| Formula | Symmetry | System | Functional | Remark | Result |
|---|---|---|---|---|---|
| wurtzite AlN | P63mc | Ca on Al's site next to Ca on Al's site, charge 0, spin 1, about C1 symmetry, nucleus: Ca with 4 N at 2.18 to 2.25 Å, part of the defect, 2.21 Å from the atom with the most spin | DD-PBE0 on HSE06 geometries | - | quadrupole coupling eQVzz/h of ⁴³Ca -3.31 MHz; net spin on the atom (in its Voronoi cell) 0.046 electrons |
| Pt (platinum) | Fm-3m, #225 | B interstitial at the 60° 1/2⟨110⟩ dislocation, slip vector 1/2⟨110⟩ on (111), line sense along ⟨110⟩, one defect per 8.3 Å of dislocation length | RPBE on PBEsol geometries | the same calculation in r2SCAN missed its lab check in other metals | binding energy to the dislocation (positive if they attract) 0.70 eV |
| CH2CHCH2-precovered Rh(211) (1.9 CH2CHCH2 per nm²) with adsorbed Rh(CH2CHCH2)(CO)2 | - | lateral cell area: 1.07 nm² | rev-vdW-DF2 | the layer rearranges into a higher form than its reference, and a lower one may exist | shortest bond from adsorbate Rh to surface Rh 2.63 Å; shortest bond from adsorbate C to surface Rh 2.01 Å; C-C bond length within the adsorbate 1.46 Å; longest Rh-C bond length within the adsorbate 2.13 Å; C-O bond length within the adsorbate 1.18 Å |
| wurtzite GaN | P63mc | Be on Ga's site next to Sc on Ga's site, charge 0, Cs symmetry, local vibrational mode: the 2nd highest of 5 | DFT-r2SCAN | - | harmonic wavenumber 788 cm-1 |
| the gas-phase ligand exchange TaH3Br2 + SiH4 → TaH4Br + SiH3Br | - | - | PBE0-D3(BJ)//ωB97X-D3(BJ) | not checked against measurements | reaction enthalpy at 298 K 123.2 kJ/mol |
| (Zn, Sn) co-doped layered hexagonal GaN with 4.17% Zn and 4.17% Sn on the cation sites, layers held flat | - | zero stress, one Ga44Zn2Sn2N48 special quasirandom structure (SQS) | DFT-r2SCAN | not checked against measurements | lattice constant a 3.317 Å; lattice constant c 4.777 Å |
| 4-atom Sb cluster on the clean buckled-dimer Si(100)-p(2×2) surface | - | lowest-energy non-flat-lying structure | r2SCAN+rVV10 | - | shortest Sb-Sb distance within the cluster 2.85 Å; shortest distance to a surface Si atom 2.59 Å; net Hirshfeld spin moment on the cluster 0.0 μB; adhesion energy against the free cluster frozen in this shape (positive if bound) 6.96 eV |
| fluorinated cubic bixbyite In2O3(111) with F density 10.1 nm⁻² | - | etch step *InF3 + HF(g) → *InF3-F + H (on 1 O) (HF splitting its H-F bond), at a site with one In that starts bonded to O at 2.09, O at 2.17, O at 2.29, F at 2.11, F at 2.16 and F at 2.24 Å, 1.78 nm² cell | r2SCAN+rVV10 | a surface atom is also pulled from its site; the surface has many forms, and lower ones may exist | change in the cell's outward dipole (with the products adsorbed, from the surface before the step) 0.08 e Å |
| monoclinic hafnium dioxide | - | Ti–Li complex (Ti(Hf)–Li(i)), charge 0, spin 1/2, about C1 symmetry, nucleus: Hf with 7 O at 2.06 to 2.26 Å, 3.39 Å from the atom with the most spin | r2SCAN on HSE06 geometries | hardly checked against measurements for such a metal; the isotropic part lacks core polarization | isotropic ¹⁷⁷Hf hyperfine coupling a 6.17 MHz; axial ¹⁷⁷Hf hyperfine coupling b (A∥ = a + 2b) 0.21 MHz |
| bare GaAs (110) substrate | - | surface As atom (bonded to 3 Ga, and to Hf of the adsorbate; 0.1 Å below the adsorbate-free surface's top heavy atom) beside intact adsorbed Hf(NMe2)4, coverage 0.74 × 10¹⁴ cm⁻² | r2SCAN ΔSCF on r2SCAN+rVV10 geometries | its lab check passed, but had no case like this | core-level As 3d5/2 binding-energy shift (relative to the substrate's own line) -0.36 eV; initial-state part of the As 3d5/2 shift (relative to the substrate's own line) -0.53 eV; final-state (screening) part of the As 3d5/2 shift (relative to the substrate's own line) 0.17 eV |
| splitting of surface-bound (CH3)2NNH2 into surface-bound CH3N(CH2)NH2 and H on the ruthenium (0001) surface already carrying 1.9 cyclopentadienyl ligands per square nanometer | - | lateral cell area: 1.59 nm² | optB88-vdW//rev-vdW-DF2 | the same calculation in rev-vdW-DF2 missed its lab check on clean surfaces' barriers; any barrier to entering the layer is left out | energy of the transition state relative to the gas-phase reactant -0.55 eV |
| surface-hydroxylated anatase TiO2(001) (4.7 OH_t/nm²) | - | surface O atom (bonded to Ti; accepting an H bond from N, accepting an H bond from O; 0.3 Å below the adsorbate-free surface's top heavy atom) beside reacted Zr(NMe2)4 (turned into C8H26N4Zr (with H2 from the slab, on O)), coverage 0.78 × 10¹⁴ cm⁻² | r2SCAN on r2SCAN+rVV10 geometries | the real surface's full reconstruction is left out; other products may be lower | Bader charge of O (ground state) -1.05 e; Bader charge of O (with the core hole, counting its charge) -0.66 e |
| amorphous In-Ga oxide (In:Ga = 1:2) | - | 14 O atoms (those within 4 Å of the defect) at an O vacancy holding one H (charge -1; as H on metal; the missing O was bonded to 3 Ga; nearest metals Ga at 2.0 Å, Ga at 2.0 Å, Ga at 2.6 Å, In at 3.2 Å and Ga at 3.3 Å) | DFT-r2SCAN | not checked against measurements; a learned potential made the glass; metals trap two of the electrons, and in HSE06 such forms are almost never as stable as charge +1; without the cell's charged background, about 0.2 eV higher per unit of positive charge | mean initial-state O 1s binding-energy shift (relative to the same atoms without the defect) -0.19 eV |
| Nb2N | P-31m | F migration by the interstitial mechanism | DFT-r2SCAN | not checked against measurements; one hop wasn't confirmed by a DFT saddle, so a barrier may be higher | migration barrier for diffusion within the (001) plane (without zero-point energy) 0.66 eV; migration barrier for diffusion within the (001) plane (with zero-point energy) 0.61 eV |
| GaSb (F-43m) with Be on 6.25% of the Ga sites (1.1×10²¹ cm⁻³) | - | periodic array of neutral dopants, at the undoped r2SCAN+rVV10 lattice, no spin-orbit coupling | LAK on r2SCAN geometries | not checked against measurements | calculated band gap of the undoped host 0.754 eV |
| clean (110) InP | - | reaction H2O(g) → OH* + H* (dissociative adsorption; OH goes to the In atom and H to the P atom) at two bonded surface atoms (bare In and bare P), lateral cell size 1.47 nm² | rev-vdW-DF2//r2SCAN+rVV10 | r2SCAN+rVV10 missed its lab check on barriers | activation barrier (from the adsorbed state) 1.27 eV; transition-state energy (relative to the separated reactants) 0.42 eV; reverse barrier (from an intermediate) 0.13 eV |